The reaction C2H5O* + H2O → EtOH + OH* at a full inhibitor layer of ethanol (bound by EtOH → C2H5O* + ½ H2; 5.9 per nm²) on bare Mo(110) (1.54 nm² cell) was studied in r2SCAN+rVV10 (remark: this method missed its lab check on layers' densities and losses; the reference surface relaxed to a lower form), where its reaction energy from the separated reactants to the adsorbed products equals -0.66 eV, its overall reaction energy, separated reactants to separated products equals 0.27 eV, its ΔE_rxn (separated reactants → separated products, surface annealed) equals 0.09 eV and its energy cost of desorbing the volatile by-product equals 0.93 eV.
Within r2SCAN+rVV10//rev-vdW-DF2, SiN(C(CH3)(NCH3))(CH3)_ad → Me-amd_ad + Si_ad at the rhodium (111) surface (Me-amd: N,N'-dimethylacetamidinate) (remark: not checked against measurements; the slab's lower magnetic state isn't used) is found to have a ΔrE for separately adsorbed species of -0.04 eV.
Within r2SCAN+rVV10//rev-vdW-DF2, the reaction Ta(CH3NCH2)(N(CH3)2)* → Ta(N(CH3)2)* + CH3NCH2* on N-terminated ε-TaN(10-11) (remark: this method puts whole depositions too far uphill) is found to have a ΔrE for separately adsorbed species of -0.09 eV.
The reaction [C2F3O2]* + HfCp(NMe2)3 → NMe2* + [C2F3O2]Hf(C5H5)(NMe2)2 (HfCp(NMe2)3 = (cyclopentadienyl)tris(dimethylamido)hafnium) at a full inhibitor layer of CF3COOH (bound by CF3COOH + NH2* → C2O2F3* + NH3; 3.4 per nm²) on amorphous Si3N4 with 4.3×10¹⁴ cm⁻² NH2 and 4.3×10¹⁴ cm⁻² NH (supercell area of 1.16 nm²) was studied in ωB97M-V//r2SCAN+rVV10 (remark: not checked against measurements; its edge-sharing tetrahedra may be unusually reactive; one patch of a glass that a learned potential made; the slab has a lower form), where its reaction energy from the separated reactants to the adsorbed products equals -1.46 eV and its overall reaction energy, separated reactants to separated products equals -0.88 eV.